Computed values

DFT (r2SCAN) predicts that an O atom (bonded to 3 In and 1 Zn; 3.97 Å from the defect) at an O vacancy with one H 3.7 Å away (charge -1; as H on metal; the missing O was bonded to 3 In; the metals nearest to the vacant site are In at 1.9 Å, In at 2.0 Å, In at 2.4 Å, In at 2.7 Å and Zn at 4.0 Å) in a-In-Zn-O (cation ratio In:Zn = 5:1) (remark: such values missed their lab check; a learned potential made the glass; the structure isn't a minimum in HSE06; it may ionize in a larger cell; metals trap two of the electrons, and in HSE06 such forms are almost never as stable as charge +1; the sign means little, as η is near 1) has a ¹⁷O C_Q of -1.72 MHz and an EFG asymmetry parameter η of 0.94.

DFT (r2SCAN) predicts that an O atom (neighbours Zn at 1.93 Å (which has 4 O), Zn at 2.01 Å (5 O), Zn at 2.10 Å (4 O), In at 2.14 Å (5 O); 2.03 Å from the defect) at an O vacancy (charge +2; the missing O was bonded to 2 In and 2 Zn; nearest metals In at 2.4 Å, In at 2.4 Å, Zn at 2.5 Å, Zn at 2.5 Å and Zn at 2.8 Å) in a-In-Zn-O (cation ratio In:Zn = 1:2) (remark: such values missed their lab check; a learned potential made the glass; includes a lasting rearrangement of the glass) has a ¹⁷O C_Q of 3.27 MHz and an EFG asymmetry parameter η of 0.82.